Simulation summary

According to r²SCAN, CeAu4Zn2 in I4/mmm has a largest spin magnetic moment in an atom-centered sphere of 0.92 μB.

At the r2SCAN + spin-orbit coupling level, Nb2FePdSn2 in I-42d shows a hole-band spin splitting of 12 meV and a conduction-electron spin splitting of 0.00 meV.

According to r²SCAN, Sr2Pd5As2 in P4/mmm has a heat of formation of -0.71 eV atom⁻¹.

According to r2SCAN+U, Rb5Fe3O6 (rubidium iron oxide) in #122 has a modulus of rigidity of 13.5 GPa, a Young's modulus E of 36.7 GPa, a Poisson ratio (ν) of 0.36, a density of 4.13 g/cm3, a B of 41.6 GPa and a universal anisotropy index (5G_V/GR + KV/KR − 6) of 1.3.

At the r²SCAN level, the Ni-Au-Al compound Ni5AuAl4 in #123 shows a density of states at the Fermi level with spin-orbit coupling of 0.45 per eV per atom.

According to r2SCAN+U, Ca2AlMoO5 (calcium aluminum molybdenum oxide) in #9 has a modulus of rigidity of 53.4 GPa, a Young's modulus E of 141 GPa, a Poisson ratio (ν) of 0.32, a density of 4.06 g/cm3, a B of 130 GPa and a universal anisotropy index (5G_V/GR + KV/KR − 6) of 1.0.

According to r2SCAN+U, AtNiO6Ra in #5 has a V/N of 16.0 A^3/atom.

At the r2SCAN + spin-orbit coupling level, C14H10ClN3O3S in #2 shows a hole-band spin splitting of 0.00 meV, a valence-band spin-splitting coefficient α of 0.00 eV Å, a conduction-electron spin splitting of 0.00 meV and a spin-splitting coefficient αCB of 0.00 eV Å.